Simulation summary

Formula  Symmetry  System  Method  Result
Ta2Cr3Ge  R-3m  -  r2SCAN+rVV10  work of adhesion to a (0001) sapphire substrate from r2SCAN with rVV10 dispersion 3.86 J m-2; r2SCAN+rVV10 ratio of work of adhesion on sapphire(0001) to work of cohesion 0.55
TaMoC  Pnma  partner: sapphire(0001)  r2SCAN+rVV10  work of adhesion to a (0001) sapphire substrate from r2SCAN with rVV10 dispersion 2.02 J m-2; r2SCAN+rVV10 ratio of work of adhesion on sapphire(0001) to work of cohesion 0.27; interfacial energy with sapphire(0001) (r2SCAN+rVV10) 3.86 J m-2
Ta2V3Ge  P63/mmc  partner: sapphire(0001), face: (0 0 1)  r2SCAN+rVV10  work of adhesion to a (0001) sapphire substrate from r2SCAN with rVV10 dispersion 3.31 J m-2
Hf3P  Cmcm  partner: sapphire(0001), face: (0 1 0)  r2SCAN+rVV10  work of adhesion to a (0001) sapphire substrate from r2SCAN with rVV10 dispersion 1.97 J m-2; r2SCAN+rVV10 ratio of work of adhesion on sapphire(0001) to work of cohesion 0.44; interfacial energy with sapphire(0001) (r2SCAN+rVV10) 2.42 J m-2